Calculated properties

GaAlN2 (P3m1)
functional: HSE06
calculated lowest direct band-gap energy E_dir: 4.111 eV

TiCd2 (P6_3/mmc)
functional: LDA
near-Fermi-level density of states (DOS, window half-width ≈ 0.4 eV): 0.941 states/eV per atom
spin polarization around the Fermi energy: -11.62 %
largest single-site spin moment (m_max): 0.943 μB

Pt3Ag3SnSb (Pmm2)
functional: PBEsol
volume per atom: 17.4 Å3/atom

CsRbPtCl6 (F-43m), at 8 GPa
functional: PBE
average electron effective mass: 0.51 m_e

Ga3AlAs2Sb2 (Cm)
functional: HSE06
calculated lowest direct band-gap energy E_dir: 1.000 eV

TaNbW2 (Pmmm)
functional: r2SCAN
volume per atom: 16.8 Å3/atom

Ba2MnGaO5 (Ima2)
functional: PBE+U
volume per atom: 15.4 Å3/atom

Cd2Zn2Se3Te (Pmm2), +1.2% shear strain between [001] and [010]
functional: HSE06@PBE
calculated lowest direct band-gap energy E_dir: 1.139 eV

marcasite-type RuSb2 (Pnnm), +0.75% biaxial strain in the (100) plane
functional: PET-OMat-S (machine-learned potential)
lowest ω_opt(Γ) (< 0 if imaginary): 87.60 cm-1

TaNSe (P2_1/c)
functional: MACE-MPA-0 (machine-learned potential)
bulk modulus: 124 GPa

CuNiTi2F11 (C2/m)
functional: r2SCAN
largest single-site spin moment (m_max): 1.780 μB

ZrHfO4 (P4/mmm)
functional: PBEsol
theoretical density: 8.637 g/cm3
average nearest-neighbor distance ⟨d_NN⟩: 2.180 Å
cell length a: 3.566 Å
cell parameter along the c axis: 5.044 Å
average of the 8 shortest interatomic distances from the Hf site: 2.178 Å

HfTiS4 (P-4m2)
functional: PBEsol
remark: doubtful: the gap is so narrow that the bands may be inverted
hole effective mass (harmonic mean over directions): 0.232 m_e

Ba2ZrRuO6 (P4/mmm)
functional: vdW-DF-C09
net magnetic moment μ: 0.03 μB/atom

RuNi2Si6 (P-3m1), on the lattice of RuMo2Si6
functional: r2SCAN
near-Fermi-level density of states (DOS, window half-width ≈ 0.2 eV): 0.582 states/eV per atom

Ti2NbCAs2 (P3m1)
functional: LDA (VWN)
near-Fermi-level density of states (DOS, window half-width ≈ 0.2 eV): 0.658 states/eV per atom